DFT results

At the r2SCAN level, V substituting for Ru in amorphous Ru₇₀Ta₃₀ (arithmetic mean over sites) (remark: a learned potential made the glass) shows a Bader charge on the V atom of 0.94 e, a Bader region volume of the V atom of 9.8 Å^3, an atomic magnetic moment of V of 0 μ_B and a nearest-neighbour distance from V of 2.39 Å.
According to r2SCAN, vacancy-mediated migration of vanadium in Nb₄N₃ in I4/mmm, tetragonal (occupying the Nb lattice site, associated with a missing Nb atom) has a Bader charge on V at the saddle point of 1.32 e, a V magnetic moment at the saddle point of 1.43 μ_B, a V_rel (saddle point) of -5.3 Å^3, a shortest V-N interatomic distance at the saddle point of 2.13 Å and a shortest V-Nb interatomic distance at the saddle point of 2.77 Å.